Calculated properties

PET-MAD corrected by r²SCAN+U, by classical dynamics predicts that RbSrBiF6 (space group Cm) (element: F, temperature: 800, vacancies: 0) has a log Dtr (or upper bound) for F in the ideal lattice from DFT-corrected MLIP MD at T = 800 K of -5.41 cm²/s, a logarithm of the fluorine ion conductivity (or its upper limit) in the pristine crystal at 800 K of -0.32 log₁₀ of S/cm and an activation energy for F diffusion in the perfect crystal from MD with a DFT-corrected potential of 0.50 eV.

PET-MAD corrected by r²SCAN+U, by classical dynamics predicts that BaPb₂F₆ (space group I4/mmm) (element: F, temperature: 800, vacancies: 0) has a log Dtr (or upper bound) for F in the ideal lattice from DFT-corrected MLIP MD at T = 800 K of -4.83 cm²/s, a logarithm of the fluorine ion conductivity (or its upper limit) in the pristine crystal at 800 K of 0.28 log₁₀ of S/cm and an activation energy for F diffusion in the perfect crystal from MD with a DFT-corrected potential of 0.27 eV.